Simulation summary

1. amorphous SiCN:H with a hydrogen content of 39 at.% (simulation cell Si$_{36}$N$_{22}$C$_{28}$H$_{54}$), reaction Si-CH3 + CH3OH → Si-OCH3 + CH4 of one molecule with one Si-CH3 bond, one bond chosen as representative, 1.87 Å long, coordination 1 N + 3 C at the attacked Si and 3 H + 1 Si at the leaving C, angles to the bond at that C 111°, 111°, 112°: rev-vdW-DF2 on r2SCAN+rVV10 geometries (remark: barely checked against measurements; the glass is a bond-switching model; probably about 0.2 eV too low, to judge by coupled cluster on molecules) transition-state energy (relative to the free gas and the empty glass) 1.71 eV, activation barrier (from the molecule's lowest state beside the bond) 2.25 eV
2. amorphous HfO$_{2}$ with 6.7 OH per 100 Å² of surface, reaction O-H* + Hf(NMe2)4 → O-Hf(NMe2)3* + HNMe2 (Hf(NMe2)4 = tetrakis(dimethylamido)hafnium), 1.19 nm² surface unit cell: rev-vdW-DF2//r2SCAN+rVV10 (remark: r2SCAN+rVV10 missed its lab check on barriers; a lower path may exist; one patch of a glass that a learned potential made) transition-state energy (relative to the separated reactants) -1.67 eV
3. bare TiN(100), reaction [C4H9S]* + Ru(chd)(CO)3 → [C4H9S]Ru(chd)(CO)2* + CO (Ru(chd)(CO)3 = tricarbonyl(1,3-cyclohexadiene)ruthenium) at a full inhibitor layer of butanethiol (bound by BuSH → C4H9S* + ½ H2; 5.6 per nm²), less one molecule per cell,, 1.78 nm² cell: r2SCAN+rVV10 (remark: not checked against measurements; a higher saddle may lie on the way; an unconfirmed saddle; the reference layer relaxed to a lower form) transition-state energy (relative to the separated reactants) 2.28 eV, activation barrier (from the adsorbed state) 2.77 eV
4. amorphous Al$_{2}$O$_{3}$ with 7.2 OH per 100 Å² of surface, reaction InCp → In* + C5H5* (InCp = (cyclopentadienyl)indium), 1.11 nm² surface unit cell: HSE06-D3(BJ)//r2SCAN+rVV10 (remark: r2SCAN+rVV10 missed its lab check on barriers; a higher saddle may lie on the way; one patch of a glass that a learned potential made; other bonds change too; the slab has a lower form) transition-state energy (relative to the separated reactants) -0.18 eV
5. bare (0001) face of ruthenium, reaction Ti(NMe2)4 → C8H23N4Ti* + H* (by C-H scission; Ti(NMe2)4 = tetrakis(dimethylamido)titanium) at a full inhibitor layer of aniline (bound by aniline → C6H6N* + ½ H2; 1.9 per nm²), 1.57 nm² surface unit cell: rev-vdW-DF2//r2SCAN+rVV10 (remark: not checked against measurements) transition-state energy (relative to the separated reactants) -0.10 eV, activation barrier (from the adsorbed state) 0.72 eV, shift of the transition-state energy by the inhibitor (inhibited less uninhibited surface, each at its best site) 2.55 eV, reaction energy (from the separated reactants to the adsorbed products) -0.81 eV
6. amorphous SiO$_{2}$ with 4.1 OH per 100 Å² of surface, reaction O-H* + MoCp2H2 → O-MoH2(C5H5)* + CpH (MoCp2H2 = bis(cyclopentadienyl)dihydridomolybdenum), 1.45 nm² surface unit cell: HSE06-D3(BJ)//r2SCAN+rVV10 (remark: r2SCAN+rVV10 missed its lab check on barriers; one patch of a glass that a learned potential made; the reference surface relaxed to a lower form; the slab has a lower form) transition-state energy (relative to the separated reactants) 0.09 eV
7. bare (110) face of tungsten, reaction [C7H18NSi]* + Hf(NMe2)4 → NMe2* + [C7H18NSi]Hf(NMe2)3* (Hf(NMe2)4 = tetrakis(dimethylamido)hafnium) at a full inhibitor layer of (diethylamino)trimethylsilane (bound by SiMe3(NEt2) → SiC7H18N* + ½ H2; 2.0 per nm²), 1.48 nm² surface unit cell: optB88-vdW//r2SCAN+rVV10 (remark: not checked against measurements; an unconfirmed saddle) transition-state energy (relative to the separated reactants) 1.37 eV
8. bare (110) face of molybdenum, reaction [C3H5O]* + MoCl5 → Cl* + [C3H5O]MoCl4* at a full inhibitor layer of acetone (bound by acetone → C3H5O* + ½ H2; 4.6 per nm²), 1.54 nm² surface unit cell: r2SCAN+rVV10 (remark: not checked against measurements; the top may be a constrained point on the way into the layer) transition-state energy (relative to the separated reactants) -1.64 eV
9. bare (111) face of copper, reaction Hf(NMe2)4 → C8H23HfN4* + H* (by C-H scission; Hf(NMe2)4 = tetrakis(dimethylamido)hafnium) at a full inhibitor layer of trichloro(propyl)silane (bound by Si(nPr)Cl3 → SiC3H7Cl2* + Cl*; 2.0 per nm²), less one molecule per cell,, 1.48 nm² surface unit cell: r2SCAN+rVV10 (remark: not checked against measurements; the inhibitors move aside, over an unknown barrier) transition-state energy (relative to the separated reactants) -0.67 eV, activation barrier (from the adsorbed state) 0.59 eV, reaction energy (from the separated reactants to the adsorbed products) -1.13 eV
10. hydroxylated monoclinic ZrO2(-111), with 4.5 bridging OH per nm², reaction MoCp2H2 → MoH(C5H5)2* + H* (MoCp2H2 = bis(cyclopentadienyl)dihydridomolybdenum), 1.33 nm² cell: HSE06-D3(BJ)//r2SCAN+rVV10 (remark: r2SCAN+rVV10 missed its lab check on barriers) transition-state energy (relative to the separated reactants) 1.25 eV
11. amorphous SiOCN with 11% H (modelled as Si40O40N18C10H14), reaction Si-O + H2 → Si-H + H-O of one molecule with one Si-O bond, at one 1.68 Å bond picked for a low transition state, with the attacked Si bonded to 2 O, 1 N and 1 C, and the leaving O to 2 Si at an angle of 153° to the bond: rev-vdW-DF2 on r2SCAN+rVV10 geometries (remark: barely checked against measurements; the glass is a bond-switching model; probably about 0.2 eV too low, to judge by coupled cluster on molecules) transition-state energy (relative to the free gas and the empty glass) 1.76 eV, activation barrier (from the molecule's lowest state beside the bond) 1.88 eV
12. amorphous Hf2Si2O5N2, reaction Si-O + H2O → Si-OH + H-O of one molecule with one Si-O bond, at one 1.64 Å bond picked for a low transition state, with the attacked Si bonded to 3 O and 1 N, and the leaving O to 1 Si and 2 Hf at angles of 90° and 138° to the bond: r2SCAN on r2SCAN+rVV10 geometries (remark: barely checked against measurements; a learned potential made the glass; other bonds change too; probably about 0.2 eV too low, to judge by coupled cluster on molecules; the search is unsure in glasses with a metal; the attacked bond doesn't fully break) transition-state energy (relative to the free gas and the empty glass) 0.06 eV
13. amorphous Si2N2O, reaction Si-O + NH3 → Si-NH2 + H-O of one molecule with one Si-O bond, at one 1.64 Å bond picked as typical, with the attacked Si bonded to 1 O and 3 N, and the leaving O to 2 Si at an angle of 114° to the bond: rev-vdW-DF2 on r2SCAN+rVV10 geometries (remark: barely checked against measurements; a learned potential made the glass; probably about 0.2 eV too low, to judge by coupled cluster on molecules; the attacked bond doesn't fully break) transition-state energy (relative to the free gas and the empty glass) 2.81 eV
14. 2×1 reconstruction of Si(100) with one OH and one H coadsorbed on each dimer and OH at the same end of every dimer in a row, reaction O-[C3H9Si]* + Ru(EtCp)2 → O-Ru(EtCp)* + [C3H9Si]EtCp (Ru(EtCp)2 = bis(ethylcyclopentadienyl)ruthenium) at a full inhibitor layer of (dimethylamino)trimethylsilane (bound by SiMe3(NMe2) + H* → SiC3H9* + C2H7N; 3.4 per nm²), 1.18 nm² surface unit cell: optB88-vdW//r2SCAN+rVV10 (remark: not checked against measurements; from a constrained structure, not a true saddle) transition-state energy (relative to the separated reactants) 5.81 eV
15. a-WO$_{3}$ with 4.1 OH/nm² (W native oxide model), reaction MoCl5 → MoCl4* + Cl* at a full inhibitor layer of butylphosphonic acid (bound by BuPO3H2 + OH* → PC4H10O3* + H2O; 1.4 per nm²), less one molecule per cell,, 1.46 nm² surface unit cell: optB88-vdW//r2SCAN+rVV10 (remark: not checked against measurements; an unconfirmed saddle; one patch of a glass that a learned potential made) transition-state energy (relative to the separated reactants) -1.00 eV, activation barrier (from the adsorbed state) 0.02 eV, shift of the transition-state energy by the inhibitor (inhibited less uninhibited surface, each at its best site) -0.18 eV
16. H-free a-SiO_xC_y with 9 at.% C (cell composition Si$_{42}$C$_{10}$O$_{64}$), reaction Si-C + HF → Si-F + H-C of one molecule with one Si-C bond, at one 1.98 Å bond picked for a low product, with the attacked Si bonded to 3 O and 1 C, and the leaving C to 4 Si at angles of 108°, 108° and 120° to the bond: r2SCAN+rVV10 (remark: barely checked against measurements; the glass is a bond-switching model; probably about 0.2 eV too low, to judge by coupled cluster on molecules) transition-state energy (relative to the free gas and the empty glass) 1.40 eV, activation barrier (from the molecule's lowest state beside the bond) 2.01 eV
17. a-Si$_{3}$N$_{4}$ with an areal density of 4.3 per nm² for NH$_{2}$ and 4.3 per nm² for NH, reaction Ru(chd)(CO)3 → RuC9H8O3(NH2)* (in which the surface's Si-N bond parts, with what it took from the surface in brackets; Ru(chd)(CO)3 = tricarbonyl(1,3-cyclohexadiene)ruthenium) at a full inhibitor layer of acetylacetone (enol) (bound by Hacac + NH2* → C5H7O2* + NH3; 3.4 per nm²), less one molecule per cell,, 1.16 nm² surface unit cell: rev-vdW-DF2//r2SCAN+rVV10 (remark: not checked against measurements; a lower path may exist; its edge-sharing tetrahedra may be unusually reactive; one patch of a glass that a learned potential made; the slab has a lower form) transition-state energy (relative to the separated reactants) 1.08 eV, activation barrier (from the adsorbed state) 1.76 eV, shift of the transition-state energy by the inhibitor (inhibited less uninhibited surface, each at its best site) 0.14 eV
18. otherwise clean GaN(11$\bar{2}$0) surface, reaction H2(g) + CH3* → H* + CH4(g) (exchange with a surface group; the molecule's H atom bonds to the surface group's C atom, and the rest of the molecule stays on the surface) at a surface Ga atom, next to an H-covered N atom, in-plane cell area 1.14 nm²: RPBE//r2SCAN+rVV10 (remark: not checked against measurements) transition-state energy (relative to the separated reactants) 1.42 eV, reverse barrier (from the adsorbed products) 1.25 eV
19. bare (111) face of platinum, reaction Ru(PhEt)(Et-chd) → C16H21Ru* + H* (by C-H scission; Ru(PhEt)(Et-chd) = (1-ethyl-1,4-cyclohexadiene)(ethylbenzene)ruthenium), 1.07 nm² surface unit cell: rev-vdW-DF2//r2SCAN+rVV10 (remark: r2SCAN+rVV10 missed its lab check on barriers; crowded by its periodic images; its electronic state is in doubt) transition-state energy (relative to the separated reactants) -1.98 eV
20. Cu$_{2}$O(100) with 5.6 bridging OH/nm² (model of native copper oxide), reaction Hf(NMe2)4 → Hf(NMe2)3* + NMe2* (Hf(NMe2)4 = tetrakis(dimethylamido)hafnium) at a full inhibitor layer of butylphosphonic acid (bound by BuPO3H2 + OH* → PC4H10O3* + H2O; 5.6 per nm²), less one molecule per cell,, 1.43 nm² surface unit cell: rev-vdW-DF2//r2SCAN+rVV10 (remark: not checked against measurements; from a constrained structure, not a true saddle; the reference layer relaxed to a lower form) transition-state energy (relative to the separated reactants) 7.61 eV, activation barrier (from the adsorbed state) 8.25 eV
21. Zn$_{2}$SiO$_{4}$ glass, reaction Si-O + H2O → Si-OH + H-O of one molecule with one Si-O bond, single site picked for low TS energy, d(Si–O) = 1.62 Å, attacked Si coordination 4 O, leaving O coordination 1 Si + 2 Zn, angles to the bond at that O = 95°, 142°: r2SCAN+rVV10 (remark: barely checked against measurements; a learned potential made the glass; other bonds change too; probably about 0.2 eV too low, to judge by coupled cluster on molecules; the search is unsure in glasses with a metal; the attacked bond doesn't fully break; includes a lasting rearrangement of the glass) transition-state energy (relative to the free gas and the empty glass) -0.24 eV